According to DFT-HSE06, TlLi2Cl3 (No. 115) has a second-order elastic constant C33 of 35.99 GPa, a second-order elastic constant C44 of 10.36 GPa, a VRH Poisson's ratio of 0.331, a longitudinal acoustic velocity (polycrystalline average) of 3.109 km s⁻¹, a polycrystalline transverse sound velocity of 1.562 km s⁻¹ and a Debye temperature from elastic constants of 181.9 K.

At the DFT-PBEsol level, W6NbCN6 (No. 156) shows a second-order elastic constant C33 of 773.6 GPa, a second-order elastic constant C44 of 142.9 GPa and a VRH Poisson's ratio of 0.290.

According to DFT-PBEsol, Sc3Ru2Ga (P4/mmm) has a second-order elastic constant C33 of 176.8 GPa, a second-order elastic constant C44 of 58.72 GPa, a VRH Poisson's ratio of 0.295, a longitudinal acoustic velocity (polycrystalline average) of 5.541 km s⁻¹, a polycrystalline transverse sound velocity of 2.990 km s⁻¹ and a Debye temperature from elastic constants of 388.9 K.

At the DFT-PBEsol level, Al4CuTi (No. 139) shows a second-order elastic constant C33 of 186.4 GPa, a second-order elastic constant C44 of 57.37 GPa and a VRH Poisson's ratio of 0.274.

According to DFT-PBEsol, Pd6La2B (No. 164) has a second-order elastic constant C33 of 197.8 GPa, a second-order elastic constant C44 of 35.16 GPa, a VRH Poisson's ratio of 0.339, a longitudinal acoustic velocity (polycrystalline average) of 4.368 km s⁻¹, a polycrystalline transverse sound velocity of 2.154 km s⁻¹ and a Debye temperature from elastic constants of 279.2 K.

According to DFT-PBEsol, Nb3C2 (No. 167) has a second-order elastic constant C33 of 448.3 GPa, a second-order elastic constant C44 of 147.0 GPa, a VRH Poisson's ratio of 0.283, a longitudinal acoustic velocity (polycrystalline average) of 7.609 km s⁻¹, a polycrystalline transverse sound velocity of 4.183 km s⁻¹ and a Debye temperature from elastic constants of 594.4 K.

According to DFT-HSE06, Al3PdCa3Ge2 (No. 189) has a second-order elastic constant C33 of 127.7 GPa, a second-order elastic constant C44 of 67.90 GPa, a VRH Poisson's ratio of 0.212, a longitudinal acoustic velocity (polycrystalline average) of 5.765 km s⁻¹, a polycrystalline transverse sound velocity of 3.483 km s⁻¹ and a Debye temperature from elastic constants of 419.0 K.

According to DFT-PBEsol, HfNb2CN2 (I4mm) has a second-order elastic constant C33 of 542.8 GPa, a second-order elastic constant C44 of 121.8 GPa, a VRH Poisson's ratio of 0.261, a longitudinal acoustic velocity (polycrystalline average) of 7.184 km s⁻¹, a polycrystalline transverse sound velocity of 4.085 km s⁻¹ and a Debye temperature from elastic constants of 606.9 K.